Simulation summary

α-cristobalite SiO2(101) with 4.9 single silanols per nm², band of the rock of SiH3 bonded to O (2 modes per cell) at the reacting site after the step O-H* + SiH3(NiPr2) → O-SiH3* + HNiPr2, 1.6 nm² cell; DFT-PBEsol (remark: not checked against measurements; another conformer than in r2SCAN+rVV10; the product may have lower forms; less sure, as it couples to atoms that were held); infrared intensity (per cell, field normal to the surface) 11 km/mol
decomposition of surface-bound SiH$_{3}$N(CH$_{3}$)$_{2}$ to surface-bound SiH$_{2}$N(CH$_{3}$)$_{2}$ and H on Si-terminated PtSi(011) (b < a < c) bearing an Cl precoverage of 6.3 per nm², 1.58 nm² surface supercell; rev-vdW-DF2 (remark: this method missed its lab check on clean surfaces' barriers); activation barrier from the adsorbed reactant 0.85 eV; energy of the transition state relative to the gas-phase reactant 0.49 eV
β-Si$_{3}$N$_{4}$(0001) (NH$_{2}$: 6.0 nm⁻², NH: 6.0 nm⁻²), etch step (*N)2(*NH)SiBr + H2O(g) → (*N)2(*NH)Si(OH) + HBr(g) (H2O replacing Br), 1.50 nm² supercell; r²SCAN+rVV10; length of the new Si-O bond in the product 1.66 Å
polar orthorhombic (Pca21) ZrO$_{2}$ with La on 6.25% of the cation sites and Ta on 6.25% of the cation sites, (001) film with ε$_{xx}$ = ε$_{yy}$ = -2% in the film plane, one Zr$_{28}$La$_{2}$Ta$_{2}$O$_{64}$ SQS supercell, homogeneous reversal via space group Pbcm, O atoms traversing the cation planes; DFT-PBEsol (remark: the same calculation in r2SCAN+rVV10 missed its lab check; real films switch at far lower fields); intrinsic coercive field from the path's steepest slope (forward) 14.1 MV/cm; intrinsic coercive field from the path's steepest slope (backward) 13.1 MV/cm
clean Cu(100), Cl atom (in Cl5Si2; bonded to Si, and to Cu of the surface; Cl-Si 2.09 Å, Cl-surface Cu 2.60 Å) of reacted Si2Cl6 (split into Cl5Si2 (on Cu) and Cl (on Cu)), coverage = 0.99/nm2; PBEsol ΔSCF on r²SCAN+rVV10 geometries (remark: not checked against measurements; other products may be lower); core-level Cl 2p3/2 binding-energy shift (relative to Cl bonded to Si in gaseous Si2Cl6, after adding the adsorbate-free surface's work function) -1.93 eV
monoclinic HfO2 (space group P21/c), N on O's site next to Sr on Hf's site, charge -1, on the O site with 3 Hf at 2.04 to 2.14 Å; DFT-r2SCAN; Bader charge of Hf (one atom 2.4 Å from the defect's centre) 2.55 e; Bader charge of O (one atom 2.5 Å from the defect's centre) -1.28 e; Bader charge of Hf (one atom 2.6 Å from the defect's centre) 2.56 e; Bader charge of O (mean over 2 atoms 2.7 Å from the defect's centre, the lower in value of 2 sorts there) -1.31 e; Bader charge of O (one atom 2.7 Å from the defect's centre, the higher in value of 2 sorts there) -0.96 e; Bader charge of O (mean over 2 atoms 3.0 Å from the defect's centre) -1.33 e
MgO (space group #225), pair made of a vacant magnesium site and a gallium substitutional on magnesium, charge 0, spin 1/2, about Cs symmetry, nucleus: O with 6 Mg at 2.08 to 2.15 Å, 2.95 Å from the atom with the most spin; r²SCAN on HSE06 geometries (remark: HSE06, which gave the structure, may spread the hole too far); quadrupole coupling eQVzz/h of ¹⁷O -0.59 MHz; net spin on the atom (in its Voronoi cell) 0.026 electrons
wurtzite BeO, vacant beryllium site, net magnetization 3 μB (q = +1), 2 μB (q = 0); DFT-r2SCAN (remark: such energies were too low in their lab check); vertical emission energy if radiative (electron capture at charge +1) 7.43 eV; vertical photoionization energy (hole release from charge +1) 1.13 eV
the gas-phase protolysis Ti(CH3)Cl3 + N2H4 → Ti(NH2NH)(CH3)Cl2 + HCl; transition-state theory with Eckart tunneling on PBE0-D3(BJ)//ωB97X-D3(BJ) (remark: the same calculation in ωB97M-V missed its lab check on rates); log10 of the rate constant in cm³ molecule⁻¹ s⁻¹ (100 °C, high-pressure limit) -14.1; log10 of the rate constant in cm³ molecule⁻¹ s⁻¹ (200 °C, high-pressure limit) -14.1; log10 of the rate constant in cm³ molecule⁻¹ s⁻¹ (300 °C, high-pressure limit) -14.2; log10 of the rate constant in cm³ molecule⁻¹ s⁻¹ (400 °C, high-pressure limit) -14.2
a shorted capacitor of wurtzite Zn0.67Mg0.33O (0001) between Ta(110) electrodes, 8 cation planes thick, ordered alloy with zigzag chains of the rarer cation, bcc Ta strained to fit the film, single domain, planes counted from the interface that the polarization points away from; r²SCAN+rVV10 (remark: not checked against measurements; an interface reacted); mean cation Bader charge in cation plane 7 1.24 e; mean cation Bader charge in cation plane 8 0.77 e
amorphous GaZnO_x (Ga/Zn = 1/2), O atom (bonded to 1 Ga and 2 Zn; 3.88 Å from the defect) at an O vacancy holding one H (charge -1; as H on metal; the missing O was bonded to 1 Ga and 3 Zn; nearest metals Zn at 1.3 Å, Ga at 1.7 Å, Zn at 2.0 Å, Zn at 2.1 Å and Zn at 3.2 Å); HSE06 on r²SCAN geometries (remark: such values missed their lab check; a learned potential made the glass; it may ionize in a larger cell; metals trap two of the electrons, and in HSE06 such forms are almost never as stable as charge +1); quadrupole coupling C_Q of ¹⁷O 5.06 MHz
Si-Si bond oxidation by H$_{2}$O$_{2}$ in water (silicon cluster model SiF$_{3}$-SiH$_{2}$SiH$_{3}$), explicit solvation by 3 extra waters, 1 molar etchant, oxidation in more than one elementary step; ωB97M-V/SMD//B3LYP-D4 (remark: this method missed its lab check); gas-phase electronic part of the Gibbs energy barrier at 25 °C -15.8 kJ/mol; continuum solvation part of the Gibbs energy barrier at 25 °C 18.6 kJ/mol; zero-point part of the Gibbs energy barrier at 25 °C 1.1 kJ/mol; thermal enthalpy part of the Gibbs energy barrier at 25 °C -1.4 kJ/mol; entropic (-TΔS) part of the Gibbs energy barrier at 25 °C 56.1 kJ/mol
monoclinic ZrO2 (space group P21/c), Zn on Zr's site, net spin 2 μB at charge +2 and 1 μB at charge +1; HISS (remark: the same atoms are lower as another defect; one charge is never the lowest (negative U); such barriers missed their lab check, and real ones can be far lower); Marcus capture barrier (electron capture at charge +2) 1.85 eV
Ru(10$\bar{1}$0) with a terrace O coverage of 1.1 nm⁻², etch step *RuO2 + *O → RuO3(g) (the Ru is an adatom, and takes O from the terrace), surface unit cell of 0.92 nm²; r²SCAN+rVV10 (remark: not checked against measurements; a higher saddle may lie on the way; its electronic state is in doubt; r2SCAN+rVV10's magnetism here may be an artefact; the saddle may be that of another motion); activation barrier 0.71 eV; reverse barrier (from the adsorbed products) 0.07 eV; overall barrier (largest rise from any state to a later one, desorption included) 7.58 eV
AuAl$_{2}$ (space group #225), tin diffusing by the vacancy mechanism, occupying the Al lattice site, associated with a missing Al atom; DFT-r2SCAN (remark: not checked against measurements; activation energies built on it missed their lab check); migration barrier (in all three dimensions) 1.13 eV; top of the highest hop in which the guest moves (above the lowest guest-vacancy pair) 1.11 eV
α-quartz GeO2 (space group P3121), In migration by the interstitial mechanism, path: the lowest for long-range travel along one line, charge +3; DFT-PBEsol (remark: a rival form or path lies close; an unconfirmed saddle; not checked against measurements); lowest principal value of the saddle's elastic dipole less the ground state's orientation average (positive if it expands the crystal) -4.7 eV; middle principal value of the saddle's elastic dipole less the ground state's orientation average (positive if it expands the crystal) -1.7 eV; highest principal value of the saddle's elastic dipole less the ground state's orientation average (positive if it expands the crystal) 4.7 eV
gaseous SiI(NMe2), name: (dimethylamido)iodosilicon; binary-encounter-Bethe (BEB) theory on G0W0 levels//ωB97X-D3(BJ) (remark: not checked against measurements); total electron-impact ionization cross section at 70 eV 17.5 Å²; total electron-impact ionization cross section at 100 eV 16.4 Å²; total electron-impact ionization cross section at 200 eV 12.4 Å²; total electron-impact ionization cross section at 500 eV 6.97 Å²; total electron-impact ionization cross section at 1000 eV 4.15 Å²
Zn adatom on free-standing monolayer 2H-WS$_{2}$; rev-vdW-DF2 (remark: its spin or shape changed in this method; such values missed their lab check); transition level above valence band (+1/0) -0.36 eV; transition level below conduction band (+1/0) 2.22 eV; transition level relative to the vacuum level (+1/0) -6.29 eV
S diffusion along the Σ11 symmetric tilt grain boundary of fcc Ag with boundary plane (113) and tilt axis [1$\bar{1}$0]; DFT-PBEsol (remark: the same calculation in r2SCAN missed its lab check); segregation energy from its most stable site in bulk Ag (negative if bound) -0.14 eV
zinc-blende GaAs, pair made of a zinc substitutional on gallium and antisite gallium on the arsenic sublattice, charge 0, spin 1/2, about Cs symmetry, nucleus: As with 4 Ga at 2.45 to 2.46 Å, 8.03 Å from the atom with the most spin, mean of 2 alike; PBEsol on HSE06 geometries (remark: probably depends on the cell's size; the isotropic part lacks core polarization; in a test radical the isotropic part was over 25% off the all-electron value); isotropic ⁷⁵As hyperfine coupling a 6.54 MHz; axial ⁷⁵As hyperfine coupling b (A∥ = a + 2b) 9.03 MHz
ZrSSe (S/Zr/Se, bottom to top) atop monolayer PtSe$_{2}$, AbC BaC stacking, stacking written from the bottom layer up, anion sites capitalized, lattice mismatch fully accommodated by strain; r²SCAN+rVV10 (remark: not checked against measurements); computed band gap 0.78 eV
F-terminated amorphous Al$_{2}$O$_{3}$ (7.2 F nm⁻²), surface Al atom (bonded to 2 F and 2 O, and to N of the adsorbate; 0.8 Å below the adsorbate-free surface's top heavy atom) beside intact adsorbed SiMe2(NMe2)2, coverage = 0.90/nm2; PBEsol ΔSCF on r²SCAN+rVV10 geometries (remark: its lab check passed, but had no case like this; one small patch, and a learned potential made the glass; the surface is metastable, as it has a lower form); core-level Al 2p3/2 binding-energy shift (relative to the substrate's own line) 0.01 eV
AlN(0001), with three F for every four top Al atoms, C atom (bonded to 3 H and C; C-C 1.57 Å) of intact adsorbed ZnEt2, coverage 1.00 per nm²; r²SCAN on r²SCAN+rVV10 geometries (remark: the slab has an unscreened polarization field; at best metastable, as a reacted form is lower; a bond of the surface opens); Bader charge of C (ground state) -0.04 e; Bader charge of C (with the core hole, counting its charge) -1.08 e; adsorbate's gain of Bader electrons with the core hole (which overstates the charge transfer) 0.16
amorphous InGaO_x (In/Ga = 1/1), O atom (bonded to 1 In and 2 Ga at 1.88 to 2.17 Å), defect-free, melt-quenched sample 8; HSE06 on r²SCAN geometries (remark: such values missed their lab check; a learned potential made the glass); quadrupole coupling C_Q of ¹⁷O 4.67 MHz
Mo$_{3}$Si (space group #223), nitrogen trapped by the molybdenum vacancy, N coordination: 1 Si + 3 Mo; r²SCAN+rVV10 on rescaled r²SCAN geometries (remark: not checked against measurements); binding energy of interstitial N to the vacancy (positive if they attract, without zero-point energy) 1.83 eV; binding energy of interstitial N to the vacancy (positive if they attract, with zero-point energy from r2SCAN) 1.87 eV
short-circuited Cr(110)/Hf$_{0.5}$Zr$_{0.5}$O$_{2}$(001)/Cr(110) capacitor with a polar Pca2_1 film, t$_{FE}$ = 8 cation layers, cation-ordered, Cr (bcc) strained to the FE, abrupt interfaces, single domain, P referenced to Fm-3m fluorite; r²SCAN+rVV10 (remark: this method missed its lab check; the electrode is strained by up to 5.4%; includes any change in the interface's bonding); change in the electron barrier on polarization switching (pointing away from the electrode minus toward it) -0.30 eV; effective screening length -0.023 Å
C-type Y$_{2}$O$_{3}$, zinc substitutional on yttrium, at the Y site with 6 O neighbors (average distance 2.28 Å), spin moment 0 μB in the -1 charge state and 1 μB in the -2 charge state; DFT-HSE06 (remark: it has rearranged away from the named sites; one charge is never the lowest (negative U); the host also self-traps holes; such energies were too low in their lab check); vertical emission energy if radiative (hole capture at charge -2) 3.81 eV
amorphous GaZnO_x (Ga/Zn = 5/1), O atom (bonded to 3 Ga; 2.05 Å from the defect) at an O vacancy holding two H (charge 0; as two H on metals; the missing O was bonded to 3 Ga; nearest metals Ga at 1.7 Å, Ga at 1.9 Å, Ga at 2.1 Å, Zn at 2.9 Å and Ga at 3.0 Å); DFT-r2SCAN (remark: such values missed their lab check; a learned potential made the glass); quadrupole coupling C_Q of ¹⁷O 5.53 MHz; field-gradient asymmetry η 0.48
diffusion of the interstitial N along the Σ7 (321)[-111] symmetric tilt grain boundary in CsCl-type NiAl; DFT-r2SCAN (remark: not checked against measurements); segregation energy from the same defect in bulk NiAl (negative if bound) -1.15 eV
one adsorbed Sn atom on an Mg(0001) substrate; RPBE (remark: the same calculation in r2SCAN+rVV10 missed its lab check on barriers); hopping diffusion barrier in the easiest direction 0.048 eV
the gas-phase silylation MoF5 + SiHCl3 → Mo(SiCl3)F4 + HF; ωB97M-V//ωB97X-D3(BJ) (ωB97X-V for some structures) (remark: not checked against measurements); activation enthalpy at 298 K (from separated reactants, doublet path) 153.7 kJ/mol
cubic BAs (space group F-43m), Br migration by the interstitial mechanism, path: the lowest for long-range travel, charge -1; DFT-PBEsol (remark: a rival form or path lies close; not checked against measurements); lowest principal value of the saddle's elastic dipole less the ground state's orientation average (positive if it expands the crystal) -13.4 eV; middle principal value of the saddle's elastic dipole less the ground state's orientation average (positive if it expands the crystal) 6.2 eV; highest principal value of the saddle's elastic dipole less the ground state's orientation average (positive if it expands the crystal) 7.1 eV